{"compound": "LaAuSn(11-20) surface", "space_group": "P6₃mc, hexagonal", "system": "d_slab = 4.8 Å", "method": "GGA-PBEsol", "ionization energy [eV]": 3.68}
{"compound": "ordered GaAs₀.₈Sb₀.₂(100) surface", "space_group": "I-4, tetragonal", "system": "d_slab = 9.1 Å", "method": "GGA-PBEsol", "ionization energy [eV]": 4.62}